Simulation summary

r2SCAN meta-GGA gives NbTaP2(010) (Pc) (9.4 Å thin film) an E_vac − E_F of 3.95 eV. When FeB (Pnma) is measured, the work function is 3.6 eV. DFT (PBEsol) predicts that FeB(110) (I41/amd) (4.1 Å thin film) has an E_vac − E_F of 5.28 eV.